First-principles data

interstitial oxygen in the asymmetric Σ75 52.2° grain boundary (3 -4 0)/(2 -11 10) of body-centred cubic molybdenum, 142 sites prescreened with a machine-learned potential, this one at rank 2 from the most stable, 0.67 solute atoms per square nanometre by RPBE (remark: not checked against measurements) → ΔE_seg (reference: solute at its most stable site in bulk Mo, negative = favourable) -2.46 eV